Computed values

compound & symmetry & functional & ΔH$_f$ [eV/atom] & measured \\
\hline
Ni$_4$ZnGa$_3$ & Im$\bar{3}$m & DFT-r2SCAN & -0.35 & - \\
RhAsSe & P2$_1$ & r²SCAN+rVV10 & -0.67 & - \\
LiCa$_7$Mg$_{16}$F$_{48}$ & C2 & DFT-r2SCAN & -3.83 & - \\
Pt3AgSn4 & P63/mmc & DFT-r2SCAN & -0.42 & - \\
Sc$_3$PbB$_5$ & P$\bar{6}$m2 & DFT-r2SCAN & -0.76 & - \\
ThAgSbO & P4/nmm & DFT-r2SCAN & -1.90 & - \\
Li$_3$SbO$_4$ & I$\bar{4}$3m & DFT-r2SCAN & -1.98 & - \\
Sc3V6C8 & P-31m & DFT-r2SCAN & -0.67 & - \\
MgTa$_2$N$_3$ & P6$_3$/mcm & DFT-r2SCAN & -1.40 & - \\
TaW$_2$Co$_2$NiB$_3$ & P2$_1$/c & DFT-r2SCAN & -0.47 & - \\
wurtzite GaAs & - & r²SCANh & -0.47 & GaAs (zincblende, F-43m): formation enthalpy = -74 kJ/mol \\
spinel CoO$_2$ & - & DFT-r2SCAN & -0.97 & - \\
Ru3GeSi2 & Pmma & DFT-r2SCAN & -0.50 & - \\
YPaO4 & R-3m & HSEsol & -3.90 & - \\
Ru$_2$Ir$_3$B$_3$ & P6$_3$/mmc & DFT-r2SCAN & -0.23 & - \\
BiSc$_2$O$_3$Cl$_3$ & P31m & r²SCAN+rVV10 & -2.57 & - \\